Ti4In3 (space group P6/mmm, no. 191); SCAN+rVV10; theoretical band-gap energy 0.00 eV